Q: What does r²SCAN+rVV10 give for tellurium atom replacing selenium in a free-standing 1T-SnSe2 monolayer (remark: not checked against measurements)?
A: The E_f^0 referenced to solid tellurium and solid selenium is 0.56 eV.